Calculated properties

| Formula | System | Functional | Distance from S to Si (the 3 nearest Si) [Å] | Stretching force constant between S and Si (the 3 nearest Si) [eV/Å²] | Distance from S to Si (the 4th nearest Si) [Å] | Stretching force constant between S and Si (the 4th nearest Si) [eV/Å²] |
|---|---|---|---|---|---|---|
| 4H-SiC | C-site S (S_{C}), 4H, hexagonal C site, charge state +2 | PBEsol | 2.17 | 9.0 | 2.19 | 8.0 |